| crystal | symmetry | method | result |
|---|---|---|---|
| trigonal aluminum vanadium sulfide Al2VS4 | No. 164 | r2SCAN+rVV10 | largest atom-resolved magnetic moment 2.28 μ_B; magnetisation μ0M 0.00 T; min(E_non-FM) − EFM -112 meV per magnetic atom |
| Cs2LiCu5Se6 | P42/nnm | DFT (r2SCAN) | modulus of rigidity (G) 17 GPa; modulus of elasticity 45 GPa |
| monoclinic Sr2CaGe2N2 | No. 11 | Boltzmann transport with scattering in proportion to the density of states (r2SCAN's bands fitted to HSE06's, with spin-orbit coupling) | thermoelectric power of the undoped compound at 300 K, with relaxation time inversely proportional to the density of states -5 μV/K; Seebeck coefficient at 300 K and an electron concentration of 10²⁰ cm⁻³ with a scattering rate proportional to the density of states -4 μV/K; p-type Seebeck coefficient S (10²⁰ cm⁻³, 300 K, DOS-proportional scattering) -5 μV/K |
| orthorhombic Li4Fe2TeO8 | No. 55 | r2SCAN+U | calculated lowest direct bandgap 2.79 eV |